Computed values

Q: What does r2SCAN+rVV10 give for the reaction Si-H* + MoO2Cl2 → Si-MoO2Cl* + HCl (ligand exchange on a hydrogen-ended surface) on Si(110) surface with every top-layer Si atom singly H-terminated (slab model with a 1.25 nm² lateral cell) (remark: not checked against measurements)?
A: The activation energy from the adsorbed state is 1.80 eV, the TS energy vs. separated reactants is 1.47 eV, the reverse reaction barrier relative to the adsorbed product state is 0.84 eV and the overall energy barrier including desorption (largest rise from any state to a later one) is 1.80 eV.

Task: estimate the r2SCAN+rVV10 result for a C atom (bonded to 3 C, and to Ir of the surface) of intact adsorbed (1,3-cyclohexadiene)(methylcyclopentadienyl)iridium on bare Ir(111) (coverage 0.98 per nm²) (remark: partly dissociated, with a bond stretched by over 18%).
Answer: shortest C–C bond length 1.44 Å, d_max(C–C) 1.49 Å, bond length between adsorbate C and surface Ir 2.34 Å and height above the topmost non-hydrogen atom of the adsorbate-free surface 2.6 Å

Task: estimate the HSE result for Co in an interstitial position in GaN (charge +2, spin 3/2, about C3v symmetry, nucleus: Ga with 4 N at 1.93 to 2.00 Å, 4.03 Å from the atom with the most spin, mean of 3 alike) (remark: the isotropic part lacks core polarization).
Answer: Fermi contact term for ⁶⁹Ga 23.2 MHz and Ga-69 dipolar hyperfine constant A_dip (A∥ = A_iso + 2A_dip) 2.43 MHz

Q: What does r²SCAN give for Y on Si's site in 3C-SiC (space group F-43m)?
A: The QTAIM charge of the Y atom with the defect in the 0 charge state is 1.80 e and the QTAIM charge of the Y atom with the defect in the -1 charge state is 1.78 e.

Task: estimate the r2SCAN ΔSCF on r2SCAN+rVV10 geometries result for a surface Ru atom (bonded to H and 9 Ru; level with the adsorbate-free surface's top heavy atom; one of 2 alike) beside the adsorbed product of the step Ru(EtCp)2 → C14H17Ru* + H* (Ru(EtCp)2 dissociates at a C-H bond of an ethyl's CH3) on clean Ru(0001) (θ = 0.99 nm⁻²) (remark: its lab check passed, but had no case like this; the product may have lower forms).
Answer: Ru 3d5/2 core-electron binding energy (CEBE) from E_F on a scale anchored to one measured line 279.65 eV, XPS chemical shift of Ru 3d5/2 from the substrate component -0.34 eV, initial-state contribution to the Ru 3d5/2 core-level shift relative to the substrate peak -0.28 eV and Ru 3d5/2 core-level shift from the substrate line (final-state part only) -0.06 eV

Task: estimate the ωB97M-V//ωB97X-D3(BJ) result for the gas-phase electron-impact dissociative ionization e + MnOF2 → MnF2⁺ + O + 2e (remark: not checked against measurements; unsure, as CCSD(T) disagrees).
Answer: thermodynamic threshold energy at 0 K 13.57 eV

Task: estimate the HSE result for oxygen-vacancy–hydrogen complex near the interface of an amorphous Al2O3 film on amorphous InGaZn4O7 (at a depth of 6.4 Å in amorphous InGaZn4O7 from interface 1) (remark: one site in one model; a lower structure may be missing; the passivant doesn't stay bonded at the defect; includes a wider rearrangement of the stack; not checked against measurements).
Answer: binding energy E_b referenced to an isolated H atom, positive for a bound state, with the defect charge unchanged at +2 2.97 eV, H binding energy with E_F at the valence band edge of a-InGaZn4O7 (free-atom reference, positive = bound) 5.35 eV and hydrogen binding energy (positive when bound, relative to the free atom) for a midgap Fermi level in amorphous InGaZn4O7 4.12 eV

Task: estimate the harmonic transition-state theory on RPBE//rev-vdW-DF2 result for the reaction SiBrCl* → SiCl* + Br* on Si-terminated C54-TiSi2(111) (remark: the saddle has no imaginary mode on a rigid slab; the saddle is mainly another motion than the bond's breaking).
Answer: log10 k_f(200 °C) in s⁻¹ 6.1, log10 k_f(300 °C) in s⁻¹ 7.3, log10 k_f(400 °C) in s⁻¹ 8.1 and log10(k_rev/s⁻¹) at 300 °C, per site at unit coverages 8.1

Task: estimate the r²SCAN result for 1/3[-12-10](10-10) slip in InN (space group P63mc, hexagonal) (slip between atomic layers separated by 2.05 Å).
Answer: length of the slip vector, b 3.548 Å

Task: estimate the RPBE on rescaled rev-vdW-DF2 geometries result for subsurface interstitial H under the Co/Si-terminated CoSi(100) surface (1.3 H atoms/nm², most stable site 2.15 to 4.3 Å deep) (remark: the same calculation in rev-vdW-DF2 missed its lab check on pure metals; the clean slab may be magnetic).
Answer: absorption energy per H atom with respect to H2 gas (negative when exothermic) 0.89 eV

Task: estimate the r2SCAN+rVV10//rev-vdW-DF2 result for atomic hydrogen adsorbed on NiAl(110) exposing both Al and Ni atoms (remark: the same calculation in rev-vdW-DF2 missed its lab check).
Answer: H2(g)-referenced formation energy -0.45 eV

Task: estimate the scalar-relativistic r2SCAN result for a pair of neutral Tc and W atoms in vacuum (different orbitals for different spins, lowest state found).
Answer: twice the total spin projection (2S_z) at 0.35 Å 1, twice the total spin projection (2S_z) at 0.45 Å 3, twice the total spin projection (2S_z) at 0.5 Å 3, twice the total spin projection (2S_z) at 0.6 Å 3, twice the total spin projection (2S_z) at 0.7 Å 3 and twice the total spin projection (2S_z) at 0.8 Å 3